First-principles data

amorphous InGaZnO4 with 6.9 OH/nm², band of the antisymmetric Si-Cl stretch of Cl bonded to Si (2 modes per cell) at the reacting site after the step O-Si(SiCl3)Cl2* + H2O → O-Si(SiCl3)Cl(OH)* + HCl (earlier: Si2Cl6 binds at O-H and loses Cl as HCl; SiCl3 = trichlorosilyl), 1.2 nm² cell by DFT (PBEsol) (remark: not checked against measurements; one small patch, and a learned potential made the glass; another conformer than in r2SCAN+rVV10; the product may have lower forms) -> infrared intensity (per cell, field normal to the surface) 7.5 km/mol
CH3CH2CH2CH2 adsorbed on Si-terminated HfSi(210) (axes b < c < a) by rev-vdW-DF2 (remark: this method missed its lab check) -> formation energy (against CH4(g) and H2(g)) 2.16 eV